Simulation summary

When triclinic C$_{8}$HCsN$_{4}$O$_{2}$ (P$\bar{1}$) is calculated with r2SCAN+rVV10, the shear modulus is 5.4 GPa, the Young's modulus is 14.5 GPa, the Poisson ratio is 0.35, the density is 2.33 g/cm³, the hydrostatic bulk modulus is 14.9 GPa and the universal anisotropy index is 13.

When type-IV clathrate Si (P6/mmm) is calculated with r2SCAN, the shear modulus is 49.3 GPa, the Young's modulus is 122 GPa, the Poisson ratio is 0.24, the density is 2.01 g/cm³, the hydrostatic bulk modulus is 78.7 GPa and the universal anisotropy index is 0.01. In experiments on Si (Fd-3m), the shear modulus is 68.1 GPa (isotropic-solid value), the Young's modulus is 161 GPa (polycrystal, approximate value) and the bulk modulus is 99 GPa (experimental reference value). In experiments on Si (cubic, Fd-3m), the density is 2300 kg/m³. In experiments on Si (phase not stated), the Poisson's ratio is 0.22 (isotropic average).

When monoclinic Ca$_{5}$Pt$_{4}$ (C2/m) is calculated with r2SCAN, the shear modulus is 22.7 GPa, the Young's modulus is 60.6 GPa, the Poisson ratio is 0.34, the density is 7.58 g/cm³, the hydrostatic bulk modulus is 61.4 GPa and the universal anisotropy index is 0.78.

We ran r2SCAN+U+rVV10 on monoclinic FrTiBr$_{3}$ (C2/m) and found that its shear modulus is 8.8 GPa, its Young's modulus is 22.7 GPa, its Poisson ratio is 0.29, its density is 5.13 g/cm³, its hydrostatic bulk modulus is 18.2 GPa and its universal anisotropy index is 1.3.